Calculations on the reaction O-H* + SiMe3(NMe2) → O-SiMe3* + HNMe2 (first ligand exchange) on Si0.5Ge0.5(100), with OH on each dimer's Si and H on its Ge, on alternate sides of the row (1.22 nm² cell) with r²SCAN+rVV10 (remark: this method missed its lab check on barriers; one random arrangement of the alloy) yield an Ea from the adsorbed state of 0.46 eV, a relative energy of the transition state (zero = separated reactants) of -0.38 eV and a reverse barrier from the adsorbed products of 0.96 eV.
Calculations on the reaction Hf(NEtMe)4 → Hf(NEtMe)3* + NEtMe* (dissociative adsorption) on bare α-quartz SiO2(0001), closed by siloxane bridges (surface supercell of 1.44 nm²) with ωB97M-V//r²SCAN+rVV10 (remark: r2SCAN+rVV10 missed its lab check on barriers; may be largely strain) yield an Ea from the adsorbed state of 3.07 eV, a relative energy of the transition state (zero = separated reactants) of 2.20 eV, an activation energy of the reverse reaction of 0.02 eV and an effective energy barrier (largest climb from any state to any later state on the path) of 3.07 eV.